DFT results

formula & case & functional & remark & mean adsorption energy per H atom (H taken from gaseous ½ H2, negative if exothermic) [eV] \\
\hline
a layer of atomic H on the Ir(111) surface & 10.3 H atoms/nm² & BEEF-vdW on rescaled rev-vdW-DF2 geometries & the same calculation in rev-vdW-DF2 missed its lab check on pure metals & -0.22 \\
a layer of atomic H on the Si-terminated tetragonal WSi2(112) surface & 9.7 H atoms/nm² & RPBE on rescaled rev-vdW-DF2 geometries & the same calculation in rev-vdW-DF2 missed its lab check on pure metals & -0.35 \\
layer of atomic H on the stepped Mo(321) surface & H coverage of 10.8 atoms/nm² & BEEF-vdW on rescaled rev-vdW-DF2 geometries & the same calculation in rev-vdW-DF2 missed its lab check on pure metals & -0.60 \\
a layer of atomic H on the Al/Ni-terminated NiAl(110) surface & 10.0 H atoms/nm² & RPBE on rescaled rev-vdW-DF2 geometries & the same calculation in rev-vdW-DF2 missed its lab check on pure metals & -0.12 \\